Simulation summary

* Li12Bi3Sb (Imm2): PBEsol average distance from Sb to its 11 nearest neighbors 2.899 Å